Computed values

Within DFT-r2SCAN, an O atom (bonded to 3 In and 1 Zn; 3.79 Å from the defect) at interstitial H (charge -1; as H on metal; nearest metals Ga at 1.6 Å, Zn at 1.8 Å, Ga at 2.9 Å, In at 3.0 Å and Ga at 3.2 Å) in amorphous InGaZnO4 (remark: such values missed their lab check; a learned potential made the glass; usually not the lowest form at this charge) is found to have a C_Q(¹⁷O) of -3.39 MHz and a quadrupolar asymmetry parameter ηQ of 0.56. Within r2SCAN molecular dynamics, a knocked-on silicon atom in cubic ordered Si₀.₅Ge₀.₅ (F4̄3m) (single 20.6 eV recoil event in a 144-atom cell at 0 K, 4-fold Ge coordination, launched ~3° from [110] and 38° from the vector to a bonded neighbour, initial line of flight passing 0.2 Å from the Si atom 3.9 Å ahead) is found to have a final N_vac(Ge) of 0.00, a final N_vac(Si) of 1, a total number of atoms left in interstitial, off-lattice or antisite positions of 4, a number of atoms relocated to another lattice site of their own species of 0.00 and a final PKA distance d_final from its starting site of 7.2 Å. Within CCSD(T) with measured sublimation enthalpies and rev-vdW-DF2's formation energy of the solid, the net reaction Ni(PF₃)₄(g) + SiH₂Cl₂(g) = NiSi(s) + 4PF₃(g) + 2HCl(g) is found to have a ΔHr at 298 K of 2.14 eV. a neutral Li atom interacting with a neutral Cl atom in vacuum (lowest state found, E(AB) − E(A) − E(B)) was studied in scalar-relativistic ωB97M-V (remark: not checked against measurements), where its energy relative to the separated atoms at R = 0.25 Å equals 856.6 eV, its energy relative to the separated atoms at R = 0.3 Å equals 597.7 eV, its energy relative to the separated atoms at R = 0.35 Å equals 424.9 eV, its energy relative to the separated atoms at R = 0.4 Å equals 306.3 eV, its energy relative to the separated atoms at R = 0.45 Å equals 224.0 eV and its energy relative to the separated atoms at R = 0.5 Å equals 166.5 eV.